DFT results

Al at the Σ3 (111)[1-10] symmetric tilt grain boundary in fcc Ir, substituting for Ir 2.2 Å from the boundary plane, one solute atom per 0.77 nm² by r2SCAN meta-GGA (remark: this method missed its lab check) → segregation energy relative to a substitutional site in bulk Ir (negative = favorable segregation) -0.14 eV